Calculated properties

* Ga vacancy decorated with 2 H near the a-Al2O3/a-InGaZnO4 heterointerface, z = 2.2 Å into amorphous InGaZnO4, with z = 0 at interface 1: DFT-r2SCAN (remark: one site in one model; an unsure charge correction; the passivant doesn't stay bonded at the defect; includes a wider rearrangement of the stack; not checked against measurements) binding energy (positive if bound) relative to 2 free H atoms (charge -1 before and after) 8.95 eV, binding energy (positive if bound) relative to 2 free H atoms (Fermi level at mid-gap of amorphous InGaZnO4) 8.95 eV, binding energy (positive if bound) relative to 2 free H atoms (Fermi level at the CBM of amorphous InGaZnO4) 7.89 eV
* V_O–2H complex near the interface of a-Al2O3 on a-SiO2, z = 0.5 Å into amorphous SiO2, with z = 0 at interface 1: DFT-r2SCAN (remark: one site in one model; the passivant doesn't stay bonded at the defect; a nearby site is lower; a lower state of another sort isn't counted; not checked against measurements) binding energy (positive if bound) relative to 2 free H atoms (charge +1 before and after) 4.62 eV
* V_O–2H complex near the interface of a-HfO2 on a-SiO2, z = 2.0 Å into amorphous HfO2, with z = 0 at interface 1: HISS (remark: one site in one model; the defect moves or rebonds away from this site; a lower structure may be missing; the passivant doesn't stay bonded at the defect; an unsure charge correction; not checked against measurements) binding energy (positive if bound) relative to 2 free H atoms (Fermi level at the VBM of amorphous HfO2) 10.84 eV
* N vacancy with 2 H atoms added near the interface between Si3N4 and the polar faces of GaN, interface 1 (Si3N4 on Ga-polar GaN(0001)), 1.4 Å into the GaN: HISS (remark: one site in one model; the passivant doesn't stay bonded at the defect; its depth differs with its charge; not checked against measurements) binding energy (positive if bound) relative to 2 free H atoms (charge +3 before and after) 7.31 eV, binding energy (positive if bound) relative to 2 free H atoms (charge +2 before and after) 5.62 eV, binding energy (positive if bound) relative to 2 free H atoms (Fermi level at the VBM of GaN) 7.31 eV, binding energy (positive if bound) relative to 2 free H atoms (Fermi level at mid-gap of GaN) 4.97 eV
* Ga-site vacancy with 2 H atoms added, near the interface of Al2O3 on (0001) GaN, interface 1 (Al2O3 on Ga-polar GaN(0001)), 3.4 Å into the GaN: DFT-r2SCAN (remark: one site in one model; not checked against measurements) binding energy (positive if bound) relative to 2 free H atoms (charge 0 before and after) 9.52 eV, binding energy (positive if bound) relative to 2 free H atoms (charge -1 before and after) 9.99 eV, binding energy (positive if bound) relative to 2 free H atoms (Fermi level at the CBM of GaN) 7.78 eV
* regular Ge-Ge bond with 2 added H atoms near the nitrided GeO2/Ge(001) interface, at a depth of 1.1 Å in the Ge from interface 2: DFT-r2SCAN (remark: one site in one model; the passivant doesn't stay bonded at the defect; its depth differs with its charge; not checked against measurements) binding energy (positive if bound) relative to 2 free H atoms (charge +2 before and after) 5.47 eV